Calculated properties

At the hybrid DFT (HSE06) level, the Pd3S (100) surface (Cmcm) (film thickness 11.0 Å) shows a work function of 4.21 eV.
At the DFT (PBEsol) level, the (100) surface of AuSn4Sb2 (C2/m) (11.9 Å film) shows a work function of 3.95 eV.
At the HSE12s level, an ultrathin sheet of WV3Se8 (remark: doubtful: this k-mesh is coarse for a metal) shows a work function of 5.83 eV.
According to WC, the (001) surface of Ti3Zn2O (P4132) (10.1 Å film) has a work function of 3.15 eV.
According to MGGAC, the CaNi4Si2 (101) surface (I4/mcm) (film thickness 5.1 Å) (remark: doubtful: the cells may differ in a second way, such as a distortion that only some of them made, so their differences needn't come from the stated change) has a work function of 3.57 eV.
At the DFT (r2SCAN) level, the Zr8NO2 (10-10) surface (P-3m1) (film thickness 5.8 Å) shows a work function of 3.15 eV.
According to r2SCAN+rVV10, the CoCu5Al (11-20) surface (R3m) (film thickness 6.4 Å) has a work function of 4.43 eV.
According to DFT (PBEsol), a slab cut parallel to the (001) plane of Cr2Rh5 (~10 Å thick ({11-23} of the parent hexagonal lattice), outermost Rh replaced by Au) (remark: doubtful) has a work function of 4.70 eV.
At the DFT (r2SCAN) level, the Ag6Al (0001) surface (R-3) (film thickness 4.7 Å) shows a work function of 4.41 eV.
At the rev-vdW-DF2 level, the (0001) surface of Mg2PdAl (P63/mmc) (4.3 Å film) (remark: doubtful) shows a work function of 2.75 eV.
According to DFT (r2SCAN), the PtPd5Ag4 (110) surface (P4/mmm) (film thickness 7.9 Å) has a work function of 4.82 eV.
According to r2SCAN+SOC, the V3Mo4 (100) surface (I4/mmm) (film thickness 7.6 Å) has a work function of 3.88 eV.
According to DFT (r2SCAN), the HfTa2Ge2 (100) surface (P4/mbm) (film thickness 3.5 Å) has a work function of 4.53 eV.
At the DFT (r2SCAN) level, the MgHf2Ni4Al (11-20) surface (P-3m1) (film thickness 10.3 Å) shows a work function of 4.25 eV.
At the WC level, the (100) surface of WPd3 (I4/mmm) (7.7 Å film) shows a work function of 4.89 eV.
According to DFT (r2SCAN), the Hf5Fe4Zn (110) surface (P4/mmm) (film thickness 4.4 Å) has a work function of 4.03 eV.